Computed values

Au₂SiS₃ in Cc; PBEsol+D3(BJ) (remark: doubtful: it includes the strain energy of another functional's geometry); formation enthalpy -0.3 eV/atom
Mn₄C₅ in I4/m; DFT (r2SCAN); formation enthalpy 0.6 eV/atom